Simulation summary

gallium(III) nitride (GaN), Pt replacing Ga (Pt_Ga), charge +2, spin 1/2, about Cs symmetry, nucleus: Ga with 4 N at 1.92 to 1.97 Å, 3.29 Å from the atom with the most spin, mean of 2 alike
functional: DD-PBE0 on HSE06 geometries
quadrupole coupling eQVzz/h of ⁶⁹Ga: 19.7 MHz
net spin on the atom (in its Voronoi cell): 0.009 electrons

beta-Ga2O3 (space group C2/m), Li on Ga's site, charge +1, spin 3/2, on the Ga site with 4 O at a mean 1.84 Å, about Cs symmetry, nucleus: Ga with 4 O at 1.83 to 1.86 Å, 5.33 Å from the atom with the most spin
functional: DD-PBE0 on HSE06 geometries
remark: the ground state is unsure
quadrupole coupling eQVzz/h of ⁶⁹Ga: -16.8 MHz
net spin on the atom (in its Voronoi cell): -0.004 electrons